Calculated properties

Formula, Space group, Theory, Volume [Å³/atom]
KLi2AcBi2, P-3m1, PET-OMat-S (machine-learned potential), 33
TiMnAl2, "P4/mmm, No. 123", PET-OMat-S (machine-learned potential), 15